## IrAl (CsCl prototype), Σ3 (111)[1-10] symmetric tilt GB, N interstitial, 1 solute atom per 0.62 nm²
GGA-PBEsol results
remark: not checked against measurements
most negative segregation energy from an interstitial site in bulk IrAl (negative if segregation is favoured): -2.12 eV